Calculated properties

At the ωB97M-V/C-PCM//B3LYP-D4 level, the aqueous cleavage of the Si-N bond of Si(SiH3)(NH2)2-NHSiH3 (a cluster model of silicon-rich nitride) by water (3 additional explicit water molecules, pure water, associative mechanism) (remark: this method missed its lab check) shows a TS4 Gibbs energy ΔG referenced to the separate reactants at 25 °C (Si–N bond rupture) of 32.2 kJ/mol and a relative Gibbs energy of the post-reaction complex (25 °C, separated reactants as zero) of -25.5 kJ/mol.
According to ωB97M-V/C-PCM//B3LYP-D4, silicon nitride Si-N hydrolysis (aqueous, H2PO4⁻-assisted, cluster model Si(NHSiH3)2(NH2)-NH2) (explicit solvation by 3 further H2O, 1 mol dm⁻³ etchant, by an associative mechanism) (remark: this method missed its lab check; in ωB97M-V/SMD it lies below a neighboring minimum, so is no barrier from that side) has a relative Gibbs energy of TS4 (hydrogen transfer, 25 °C, separated reactants taken as zero) of 1.5 kJ/mol.
According to PBE0-D3(BJ)/SMD//B3LYP-D4, the silicon nitride wet-etch step in which H2O cleaves the Si-N bond of the model cluster Si(OH)2F-NHSiH3 in aqueous solution (3 additional explicit water molecules, pure water, associative mechanism) (remark: this method missed its lab check) has a TS4 Gibbs energy ΔG referenced to the separate reactants at 25 °C (Si–N bond rupture) of 14.6 kJ/mol and a relative Gibbs energy of the post-reaction complex (25 °C, separated reactants as zero) of -24.6 kJ/mol.
At the r²SCAN-D4/SMD//B3LYP-D4 level, the aqueous cleavage of the Si-N bond of Si(NH2)3-NHSiH3 (a cluster model of silicon nitride) by HF with H3O⁺ (3 further explicit waters, etchant at 1 mol/L, its parts already together, associative path) (remark: this method missed its lab check; in ωB97M-V/SMD it lies below a neighboring minimum, so is no barrier from that side) shows a relative Gibbs energy of TS4 (hydrogen transfer, 25 °C, separated reactants taken as zero) of -126.7 kJ/mol.
According to LC-ωPBE-D3(BJ)/SMD//B3LYP-D4, acidic Si–O hydrolysis (cluster: SiF3-OSi(OH)2F, model for: SiO2, etchant: aq. H3O⁺) (explicit solvation by 3 further H2O, 1 mol dm⁻³ etchant, by an associative mechanism) (remark: this method missed its lab check; probably too high, as the hydronium must stay beside the bond) has a TS4 Gibbs energy ΔG referenced to the separate reactants at 25 °C (Si–O bond rupture) of 72.4 kJ/mol and a relative Gibbs energy of the post-reaction complex (25 °C, separated reactants as zero) of 53.8 kJ/mol.
At the LC-ωPBE-D3(BJ)/SMD//B3LYP-D4 level, the breaking of the silicon-silicon bond in Si(OH)F2-SiH3 (a molecular model of silicon) by the HF2⁻ ion in water (explicit solvation by 3 further H2O, 1 mol dm⁻³ etchant, by an associative mechanism) (remark: this method missed its lab check; in ωB97M-V/SMD it lies below a neighboring minimum, so is no barrier from that side) shows a relative Gibbs energy of TS4 (hydrogen transfer, 25 °C, separated reactants taken as zero) of 48.6 kJ/mol and a Gibbs free energy of the fifth transition state (2 H transfers) relative to the separated reactants at 25 °C of 46.9 kJ/mol.
According to ωB97M-V/SMD//B3LYP-D4, water attack facilitated by H2SO4(aq) on the SiN_x model cluster Si(NHSiH3)2F-NHSiH3 with rupture of the Si–N bond (3 additional explicit water molecules, 1 M preassociated etchant, associative pathway) (remark: this method missed its lab check) has a ΔG(TS4) vs. separated reactants (2 H transfers, 25 °C) of 24.2 kJ/mol, a Gibbs free energy of the fourth intermediate (adduct) relative to the separated reactants at 25 °C of 3.2 kJ/mol, a G_rel of the 5th intermediate (adduct, T = 25 °C, referenced to separated reactants) of -1.0 kJ/mol, a free energy of TS5 (Si-O bond breaking) at 25 °C with respect to the separated reactants of 24.7 kJ/mol, a free-energy change for forming the sixth intermediate (adduct) from the separated reactants at 25 °C of 10.9 kJ/mol and a Gibbs free energy of intermediate 7 (adduct) relative to the separated reactants at 25 °C of -7.7 kJ/mol.
According to DLPNO-CCSD(T)/CBS//B3LYP-D4 plus ωB97M-V/SMD solvation, Si–Ge bond cleavage in SiF3-GeH3 (a cluster model of SiGe) by F⁻ in aqueous solution (explicit solvation by 3 further H2O, 1 mol dm⁻³ etchant, by an associative mechanism) (remark: this method missed its lab check) has a ΔG(TS4) vs. separated reactants (2 H transfers, 25 °C) of 10.7 kJ/mol and a relative Gibbs energy of the post-reaction complex (25 °C, separated reactants as zero) of -116.9 kJ/mol.
At the DLPNO-CCSD(T)/CBS//B3LYP-D4 plus ωB97M-V/SMD solvation level, the aqueous cleavage of the B-N bond of B(OH)2-NHSiH3 (a cluster model of SiBN) by F⁻ (3 further explicit waters, etchant at 1 mol/L, associative path) (remark: this method missed its lab check) shows a TS4 Gibbs energy ΔG referenced to the separate reactants at 25 °C (B–N bond rupture) of 71.3 kJ/mol and a relative Gibbs energy of the post-reaction complex (25 °C, separated reactants as zero) of 14.0 kJ/mol.
At the PBE0-D3(BJ)/SMD//B3LYP-D4 level, the aqueous cleavage of the Si-Ge bond of Si(OSiH3)3-GeH3 (a cluster model of SiGe under its native oxide) by F⁻ (explicit solvation by 3 further H2O, 1 mol dm⁻³ etchant, by an associative mechanism) (remark: this method missed its lab check) shows a relative Gibbs energy of TS4 (hydrogen transfer, 25 °C, separated reactants taken as zero) of 47.3 kJ/mol and a relative Gibbs energy of the post-reaction complex (25 °C, separated reactants as zero) of -47.8 kJ/mol.
According to r²SCAN-D4/SMD//B3LYP-D4, Si-Si scission by F⁻(aq) (Si model cluster: SiH2(OH)-SiF3) (explicit solvation by 3 further H2O, 1 mol dm⁻³ etchant, by an associative mechanism) (remark: this method missed its lab check) has a Gibbs energy of the fourth transition state relative to the separated reactants (Si-O forms and H transfer, 25 °C) of 4.1 kJ/mol and a relative Gibbs energy of the post-reaction complex (25 °C, separated reactants as zero) of -76.9 kJ/mol.
At the PBE0-D3(BJ)/SMD//B3LYP-D4 level, Si–N bond cleavage in Si(OH)3-NHSi(CH3)3 (a cluster model of SiCN) by F⁻ in aqueous solution (explicit solvation by 3 further H2O, 1 mol dm⁻³ etchant, by an associative mechanism) (remark: this method missed its lab check) shows a TS4 Gibbs energy ΔG referenced to the separate reactants at 25 °C (Si–N bond rupture) of 45.0 kJ/mol and a relative Gibbs energy of the post-reaction complex (25 °C, separated reactants as zero) of -3.1 kJ/mol.
According to LC-ωPBE-D3(BJ)/SMD//B3LYP-D4, the aqueous cleavage of the Si-Ge bond of SiH2(GeH3)-GeH3 (a cluster model of SiGe) by HF2⁻ (3 further explicit waters, etchant at 1 mol/L, associative path) (remark: this method missed its lab check) has a ΔG(TS4) vs. separated reactants (2 H transfers, 25 °C) of 96.7 kJ/mol and a relative Gibbs energy of the post-reaction complex (25 °C, separated reactants as zero) of -37.7 kJ/mol.
At the LC-ωPBE-D3(BJ)/SMD//B3LYP-D4 level, the tin silicate model compound Si(OH)3-OSn(OH)3 undergoing Si–O cleavage by HF2⁻ in aqueous medium (explicit solvation by 3 further H2O, 1 mol dm⁻³ etchant, by an associative mechanism) (remark: this method missed its lab check; includes the metal's uptake of water; the metal may hold too few waters; forms with a further bridge, which can be much lower, were left out) shows a ΔG‡ of TS4 measured from the separated reactants at 25 °C (Si–O scission and H transfer) of -11.8 kJ/mol and a relative Gibbs energy of the post-reaction complex (25 °C, separated reactants as zero) of -45.1 kJ/mol.
According to PBE0-D3(BJ)/SMD//B3LYP-D4, the aqueous cleavage of the Sb-O bond of Sb(OH)2-OSb(OH)2 (a cluster model of the native oxide of a III-V compound of Sb) by acid hydrolysis with H3O⁺ (3 further explicit waters, etchant at 1 mol/L, associative path) (remark: this method missed its lab check; no saddle was found, so a constrained structure stands in for it; in ωB97M-V/SMD it lies below a neighboring minimum, so is no barrier from that side; probably too high, as the hydronium must stay beside the bond) has a TS4 Gibbs energy ΔG referenced to the separate reactants at 25 °C (Sb–O bond rupture) of 14.2 kJ/mol.
According to PBE0-D3(BJ)/SMD//B3LYP-D4, hydrolysis of the Ge–O bond in the GeO2 cluster model Ge(OH)2F-OGe(OH)3 by H2O in aqueous solution (3 additional explicit water molecules, pure water, associative mechanism) (remark: this method missed its lab check) has a TS4 Gibbs energy ΔG referenced to the separate reactants at 25 °C (Ge–O bond rupture) of 16.7 kJ/mol and a relative Gibbs energy of the post-reaction complex (25 °C, separated reactants as zero) of 2.4 kJ/mol.
According to ωB97M-V/C-PCM//B3LYP-D4, aqueous Si-O scission with HF2⁻ as the etching species (Si(OH)F2-OSiH3 cluster for SiO2) (explicit solvation by 6 further H2O, 1 mol dm⁻³ etchant, by an associative mechanism) (remark: this method missed its lab check) has a TS4 Gibbs energy ΔG referenced to the separate reactants at 25 °C (Si–O bond rupture) of 5.1 kJ/mol and a relative Gibbs energy of the post-reaction complex (25 °C, separated reactants as zero) of -11.9 kJ/mol.
At the PBE0-D3(BJ)/SMD//B3LYP-D4 level, the aqueous cleavage of the Si-O bond of SiF3-OAs(OH)2 (a cluster model of arsenic-doped oxide) by water (helped by H3PO4) (explicit solvation by 3 further H2O, 1 mol dm⁻³ etchant, by an associative mechanism) (remark: this method missed its lab check; in ωB97M-V/SMD it lies below a neighboring minimum, so is no barrier from that side) shows a TS4 Gibbs energy ΔG referenced to the separate reactants at 25 °C (Si–O bond rupture) of 27.0 kJ/mol.
At the LC-ωPBE-D3(BJ)/SMD//B3LYP-D4 level, the hydrolytic scission of the Si–Si bond of the silicon model cluster Si(SiH3)F2-SiH3 in water with assistance from ethylenediamine (EDA) (explicit solvation by 3 further H2O, 1 mol dm⁻³ etchant, by an associative mechanism) (remark: this method missed its lab check) shows a relative Gibbs energy of TS4 (hydrogen transfer, 25 °C, separated reactants taken as zero) of -1.8 kJ/mol and a relative Gibbs energy of the post-reaction complex (25 °C, separated reactants as zero) of -137.9 kJ/mol.
At the ωB97M-V/C-PCM//B3LYP-D4 level, H3O⁺-assisted cleavage of the Si–N bond by HF in water for the Si(NH2)3-NHBH2 cluster model of SiBN (3 additional explicit water molecules, 1 M preassociated etchant, associative pathway) (remark: this method missed its lab check) shows a Gibbs energy of the Si–F bond-forming transition state TS4 referenced to infinitely separated reactants at 25 °C of -81.4 kJ/mol, a Gibbs free energy of the fourth intermediate (adduct) relative to the separated reactants at 25 °C of -176.6 kJ/mol, a Gibbs energy of the fifth transition state relative to the separated reactants (Si-N breaks and 2 H transfers, 25 °C) of -46.4 kJ/mol and a relative Gibbs energy of the post-reaction complex (25 °C, separated reactants as zero) of -176.9 kJ/mol.
At the PBE0-D3(BJ)/SMD//B3LYP-D4 level, the aqueous cleavage of the Si-O bond of SiF3-OSi(OH)3 (a cluster model of SiO2) by HF (3 further explicit waters, etchant at 1 mol/L, associative path) (remark: this method missed its lab check) shows a TS4 Gibbs energy ΔG referenced to the separate reactants at 25 °C (Si–O bond rupture) of 20.1 kJ/mol and a relative Gibbs energy of the post-reaction complex (25 °C, separated reactants as zero) of 8.1 kJ/mol.
At the r²SCAN-D4/SMD//B3LYP-D4 level, the aqueous cleavage of the Si-O bond of SiF3-OSiH3 (a cluster model of SiO2) by F⁻ (3 further explicit waters, etchant at 1 mol/L, associative path) (remark: this method missed its lab check) shows a TS4 Gibbs energy ΔG referenced to the separate reactants at 25 °C (Si–O bond rupture) of -6.5 kJ/mol and a relative Gibbs energy of the post-reaction complex (25 °C, separated reactants as zero) of -27.8 kJ/mol.
At the ωB97M-V/C-PCM//B3LYP-D4 level, the aqueous-phase attack of the H2F3⁻ ion that cleaves the Si–N bond of Si(NH2)2(OH)-NHSiH3 (a cluster representing silicon nitride) (explicit solvation by 3 further H2O, 1 mol dm⁻³ etchant, by an associative mechanism) (remark: this method missed its lab check; in ωB97M-V/SMD it lies below a neighboring minimum, so is no barrier from that side) shows a relative Gibbs energy of TS4 (hydrogen transfer, 25 °C, separated reactants taken as zero) of -21.0 kJ/mol.
According to r²SCAN-D4/SMD//B3LYP-D4, F⁻-induced Ge-Ge bond breaking in GeHF2-GeH3 (a germanium cluster model) in water (explicit solvation by 3 further H2O, 1 mol dm⁻³ etchant, by an associative mechanism) (remark: this method missed its lab check) has a relative Gibbs energy of TS4 (hydrogen transfer, 25 °C, separated reactants taken as zero) of 94.0 kJ/mol and a relative Gibbs energy of the post-reaction complex (25 °C, separated reactants as zero) of -11.5 kJ/mol.
At the PBE0-D3(BJ)/SMD//B3LYP-D4 level, the attack of aqueous F⁻, accompanied by NH4⁺, on SiO2 (modeled by the Si(OH)F2-OSiH3 cluster) with rupture of the Si–O bond (3 additional explicit water molecules, 1 M preassociated etchant, associative pathway) (remark: this method missed its lab check; the vibrations don't confirm a saddle) shows a TS4 Gibbs energy ΔG referenced to the separate reactants at 25 °C (Si–O bond rupture) of 42.8 kJ/mol.
According to LC-ωPBE-D3(BJ)/SMD//B3LYP-D4, Si–N bond cleavage in SiH2(NH2)–NHSiH3 (cluster model of H-rich nitride or polysilazane) by HF with H3O⁺ in aqueous solution (3 additional explicit water molecules, 1 M preassociated etchant, associative pathway) (remark: this method missed its lab check; in ωB97M-V/SMD it lies below a neighboring minimum, so is no barrier from that side) has a relative Gibbs energy of TS4 (hydrogen transfer, 25 °C, separated reactants taken as zero) of -75.3 kJ/mol.
According to PBE0-D3(BJ)/SMD//B3LYP-D4, aqueous Si-O scission with HF2⁻ as the etching species (SiF3-OSi(OH)3 cluster for SiO2) (explicit solvation by 3 further H2O, 1 mol dm⁻³ etchant, by an associative mechanism) (remark: this method missed its lab check) has a TS4 Gibbs energy ΔG referenced to the separate reactants at 25 °C (Si–O bond rupture) of -17.6 kJ/mol and a relative Gibbs energy of the post-reaction complex (25 °C, separated reactants as zero) of -42.2 kJ/mol.
According to r²SCAN-D4/SMD//B3LYP-D4, the cleavage of the Si-N bond in Si(OH)3-NHSiH3 (a Si3N4 model cluster) by aqueous F⁻ (explicit solvation by 3 further H2O, 1 mol dm⁻³ etchant, by an associative mechanism) (remark: this method missed its lab check) has a TS4 Gibbs energy ΔG referenced to the separate reactants at 25 °C (Si–N bond rupture) of 40.3 kJ/mol and a relative Gibbs energy of the post-reaction complex (25 °C, separated reactants as zero) of -15.4 kJ/mol.
According to r²SCAN-D4/SMD//B3LYP-D4, the breaking of the Si–N bond by two molecules of aqueous HF in a Si(NH2)2F-NHSiH3 cluster representing silicon nitride (3 additional explicit water molecules, 1 M preassociated etchant, associative pathway) (remark: this method missed its lab check) has a ΔG(TS4) vs. separated reactants (2 H transfers, 25 °C) of -80.4 kJ/mol, a Gibbs free energy of the fourth intermediate (adduct) relative to the separated reactants at 25 °C of -89.4 kJ/mol, a free energy of TS5 (Si-N bond breaking) at 25 °C with respect to the separated reactants of -66.3 kJ/mol and a relative Gibbs energy of the post-reaction complex (25 °C, separated reactants as zero) of -149.9 kJ/mol.
According to ωB97M-V/SMD//B3LYP-D4, the aqueous cleavage of the Si-N bond of Si(NH2)2(OH)-NHSiH3 (a cluster model of silicon nitride) by acetic acid (3 further explicit waters, etchant at 1 mol/L, associative path) (remark: this method missed its lab check) has a Gibbs energy of the Si–O bond-forming transition state TS4 referenced to infinitely separated reactants at 25 °C of 3.9 kJ/mol, a Gibbs free energy of the fourth intermediate (adduct) relative to the separated reactants at 25 °C of -24.9 kJ/mol, a G(TS5) − G(separated reactants) for H transfer at 25 °C of 15.1 kJ/mol, a G_rel of the 5th intermediate (adduct, T = 25 °C, referenced to separated reactants) of 11.5 kJ/mol, a Gibbs energy of the sixth transition state relative to the separated reactants (H transfer, 25 °C) of 18.2 kJ/mol and a free-energy change for forming the sixth intermediate (adduct) from the separated reactants at 25 °C of 7.3 kJ/mol.
At the PBE0-D3(BJ)/SMD//B3LYP-D4 level, hydrolysis of the Si–O bond in the SiO2 cluster model SiF3-OSi(OH)3 by H2O in aqueous solution (3 additional explicit water molecules, pure water, associative mechanism) (remark: this method missed its lab check) shows a TS4 Gibbs energy ΔG referenced to the separate reactants at 25 °C (Si–O bond rupture) of 28.9 kJ/mol and a relative Gibbs energy of the post-reaction complex (25 °C, separated reactants as zero) of 8.0 kJ/mol.
According to ωB97M-V/C-PCM//B3LYP-D4, H3O⁺-mediated Si–N hydrolysis in the SiN_x cluster model Si(NH2)F2-NHSiH3 in aqueous acid (explicit solvation by 3 further H2O, 1 mol dm⁻³ etchant, by an associative mechanism) (remark: this method missed its lab check) has a Gibbs energy of the Si–O bond-forming transition state TS4 referenced to infinitely separated reactants at 25 °C of -24.4 kJ/mol, a Gibbs free energy of the fourth intermediate (adduct) relative to the separated reactants at 25 °C of -48.9 kJ/mol, a Gibbs energy of the fifth transition state relative to the separated reactants (Si-N breaks and H transfer, 25 °C) of -3.1 kJ/mol and a relative Gibbs energy of the post-reaction complex (25 °C, separated reactants as zero) of -82.9 kJ/mol.